Simulation summary

We ran MS2 on ZnSiN₂ [R3m] (shear strain of +2.25% between the [1-100] and [0001] directions) and found that its calculated smallest direct gap is 0.858 eV.
When half-Heusler NbIrSn is calculated with HSE12s, the calculated smallest direct gap is 1.862 eV.
We ran HSE06 hybrid DFT on Fr2RhF5 [P4/mmm] (-3% biaxial strain in the (001) plane, other dimensions held) and found that its calculated smallest direct gap is 2.600 eV and its largest spin moment on one atom is 0.001 μB.
Experiment gives unstrained CdSe (P63mc) a band gap of 1.7 eV (bulk). We ran M05-2X on hexagonal CdSe (under uniaxial strain of -1% in the [1-100] direction) and found that its calculated smallest direct gap is 3.812 eV.